Crystal & System & Functional & Remark & Nuclear quadrupole coupling constant C_Q of ¹⁷O [MHz] \\
\hline
InGaZnO4 in a low-density amorphous state at 5.53 g/cm³ & O atom (bonded to 1 Ga and 3 Zn; 3.80 Å from the defect) at an O vacancy (charge 0; the missing O was bonded to 1 In, 1 Ga and 1 Zn; nearest metals Zn at 2.2 Å, In at 2.2 Å, Ga at 2.6 Å, Zn at 3.2 Å and Zn at 3.3 Å) & HSE06 on r2SCAN geometries & such values missed their lab check; a learned potential made the glass; it may ionize in a larger cell & 1.59 \\